Computed values

Compound & Symmetry & System & Method & Remark & Result \\
\hline
all-amorphous SiO₂-on-InGaZnO₄ stack & - & O atom (bonded to 1 Si at 1.63 Å and 2 In at 2.10 to 2.47 Å; 2.9 Å from the defect's centre; 1.5 Å into the amorphous InGaZnO4 from the interface) at an O vacancy with added N (charge 0; spin moment 1 μB; 1.3 Å into the amorphous InGaZnO4 from the interface) in a stack & PBEsol ΔSCF on HSE06 geometries & atoms' shifts narrowly missed their lab check; one small model of the interface & O 1s ΔBE, initial-state part (with defect minus without, same atom) -0.17 eV; final-state contribution to the O 1s core-level shift relative to the same atom without the defect -0.11 eV \\
P21/c monoclinic phase of ZrO₂ with Lu dopants at 6.25% of cation sites and charge-neutralizing O vacancies at 1.56% of sites & - & Zr₃₀Lu₂O₆₃ SQS supercell, one configuration, matched to the polar phase's (001) plane at -2% biaxial strain, own lowest-energy orientation & HSE06 on r2SCAN+rVV10 geometries & not checked against measurements & HOMO offset relative to the polar Pca2_1 film, with levels aligned at the anions -0.16 eV; anion-aligned conduction band edge, with the polar Pca21 film's conduction band edge as zero 0.10 eV \\
a regular Si-O bond near the interface of HfO2 on Si(001) & - & 0.1 Å into the Si from interface 2, the lower (001) face of Si against HfO2, total charge 0, reaction: Si-O + H2 → Si-H + H-O & r2SCAN+rVV10 & one path at one site in one model; not checked against measurements & energy of the initial state with respect to the neutral site plus free H₂ 0.13 eV; ΔETS vs. neutral site + H₂(g) 2.41 eV \\
I-doped 2H-WS₂ (P63/mmc) with 2.08% of S sites substituted (7.7×10²⁰ cm⁻³) & - & ordered uncharged dopants in a bulk layered crystal, r2SCAN+rVV10-optimized lattice of the undoped material, spin-orbit effects ignored & LAK on r2SCAN+rVV10 geometries & not checked against measurements; its carriers are neither clearly free nor bound & magnetic moment per dopant atom 0.32 Bohr magnetons; I local moment 0.02 Bohr magnetons; magnetic moment on the atoms neighboring I 0.22 Bohr magnetons \\
bilayer of GaSe-type Ga2SSe (S-Ga-Ga-Se from the bottom) on PtSe2 midway between AbC AbbA and AbC BccB stacking & - & stacking notation starts at the bottom, capitals mark anions, common in-plane lattice imposed on the layers & optB86b-vdW & not checked against measurements & electrostatic potential jump from the vacuum below to the vacuum above 349.0 mV \\
H-free a-SiO_xC_y with 9 at.% C (cell composition Si₄₂C₁₀O₆₄) & - & reaction Si-C + HCl → Si-Cl + H-C of one molecule with one Si-C bond, reaction at Si having 3 Si–O and 1 Si–C bonds, cleaving a representative 1.89 Å bond to C that is 4-fold coordinated by Si at 107°, 114° and 117° to the cleaved bond & transition-state theory on r2SCAN+rVV10 & not checked against measurements; the glass is a bond-switching model; rough, as the saddle's unstable mode wasn't resolved; no tunnelling or back reaction & lg A at 25 °C (prefactor A in s⁻¹, incl. ZPVE contribution) 13.3; log10 rate coefficient (s⁻¹, molecule already at the bond, 400 °C) -0.3; log10 of the reaction rate per bond in s⁻¹ at 400 °C, in equilibrium with the gas at 1 bar -15.7; lg A at 400 °C (prefactor A in s⁻¹, incl. ZPVE contribution) 13.2; log10 rate coefficient (s⁻¹, molecule already at the bond, 900 °C) 5.4; log10 of the reaction rate per bond in s⁻¹ at 900 °C, in equilibrium with the gas at 1 bar -6.8 \\
gas-phase reaction e⁻ + Nb(i-C3H7)F₄ → NbF₄⁻ + i-C3H7⁺ + e⁻ & - & - & r2SCAN-D4//ωB97X-D3(BJ) & not checked against measurements & thermodynamic threshold energy at 0 K 8.18 eV \\
bcc Mo(110) / 15 atomic planes of O-terminated monoclinic MoO2(010) / bcc Mo(110) junction & - & written from the bottom layer up, lattice-matched with 12:3:12 surface cells, strains up to 2.8%, close-packed rows misoriented by 12° at the lower interface and 12° at the upper & RPBE & the same calculation in r2SCAN missed its lab check; an idealized interface; a layer is distorted or partly rebuilt & Wad of the Mo(bottom)/MoO₂ interface 1.67 J/m^2 \\
cassiterite (SnO₂) & - & carbon at the oxygen position (C_O), total magnetization (μB): 0 for q = +6, 1 for q = +5 & r2SCAN & it has rearranged away from the named sites; the same atoms are lower as another defect; one charge is never the lowest (negative U); an unsure charge correction; from an extrapolated curve; such barriers missed their lab check, and real ones can be far lower & electron capture barrier from Marcus theory (initial charge state +6) 0.20 eV; hole capture barrier from Marcus theory (initial charge state +5) 0.04 eV \\
CH₃C(O)₂CHC(CH₂)O adsorbate on Rh(100) & - & - & RPBE//rev-vdW-DF2 & the same calculation in rev-vdW-DF2 missed its lab check & E_form (ref. CH₄(g), H₂O(g), H₂(g)) 7.52 eV \\
cubic ordered In₀.₂₅Al₀.₇₅As & P4̄3m & vanadium at the indium position, atomically ordered alloy & r2SCAN & - & number of unpaired electrons in the +1 charge state 1; number of unpaired electrons in the 0 charge state 2; number of unpaired electrons in the -1 charge state 3; V local moment for q = +1 (PAW sphere) 1.29 Bohr magnetons; V local moment for q = 0 (PAW sphere) 1.97 Bohr magnetons; V local moment for q = -1 (PAW sphere) 2.43 Bohr magnetons \\
SiH₂I adsorbate on the Si-terminated (011) surface of IrSi (axis setting b < a < c) precovered with 19.1 Ir atoms per nm² & - & slab cell with a surface area of 1.57 nm² & optB88-vdW//rev-vdW-DF2 & the same calculation in rev-vdW-DF2 missed its lab check on clean surfaces; the surface itself rearranges; an adsorbed state may be short-lived & E_form (ref. SiH₄(g), HI(g), H₂(g)) -2.83 eV \\
gas-phase conversion of WCl₄F₂ to WCl₃F₃ via protonolysis by HF with release of HCl & - & - & ωB97X-D3(BJ) & - & entropy of activation at 298 K and 1 bar (singlet pathway, from separated reactants) -141.8 J/(mol K); zero-point vibrational energy contribution to the enthalpy of activation from separated reactants along the singlet path -1.6 kJ/mol \\
the aqueous cleavage of the Si-O bond of Si(OSiH3)2Cl-OSiH3 (a cluster model of SiO2) by water (helped by H3PO4) & - & 3 further explicit waters, etchant at 1 mol/L, associative path & r2SCAN-D4/SMD//B3LYP-D4 & this method missed its lab check; a structure keeps a stray imaginary mode & maximum Gibbs energy rise from the reactants or any minimum to a later transition state at 25 °C 58.1 kJ/mol; log10 of the Eyring rate constant per bond (s⁻¹) at 25 °C and 1 M etchant 2.6 \\
a-InGaZnO (In:Ga:Zn = 3:2:1) & - & O atom (neighbours Ga at 1.97 Å (which has 5 O), In at 2.15 Å (6 O), Zn at 2.16 Å (4 O), Ga at 2.27 Å (5 O); 2.45 Å from the defect) at an O vacancy with one H 3.5 Å away (charge -1; as H on metal; the missing O was bonded to 1 Ga and 3 Zn; the metals nearest to the vacant site are Zn at 1.5 Å, Ga at 1.7 Å, Zn at 2.0 Å, In at 3.3 Å and Ga at 3.5 Å) & r2SCAN ΔSCF & not checked against measurements; a learned potential made the glass; metals trap two of the electrons, and in HSE06 such forms are almost never as stable as charge +1; without the cell's charged background, about 0.2 eV higher per unit of positive charge & O 1s XPS binding energy shift vs. the mean over O atoms in the defect-free film -0.01 eV \\
amorphous SiO2 with 4.1 OH per nm² & - & band of the Si-O stretch of OH bonded to Si (mixed with the bend of OH bonded to Si; the highest in wavenumber of 3 such; one mode per cell) at the reacting site after the step O-H* + HfCl4 → O-HfCl3* + HCl, 1.5 nm² cell & r2SCAN+rVV10 & not checked against measurements; one small patch, and a learned potential made the glass; the product may have lower forms & IR intensity per cell with the field normal to the surface 2.7 km/mol \\